DFT results

Au3 Bi1 In1 Sn1 [R3]; PET-OMAD-S (machine-learned potential); bulk modulus 84 GPa
Ag1 Hf1 Sn1 [P63mc]; PBEsol; bulk modulus 114 GPa
Zn3Hg3Se2S4 [Cm]; PBEsol; bulk modulus 64 GPa
VRu2Zn [P4/mmm]; PBEsol; bulk modulus 243 GPa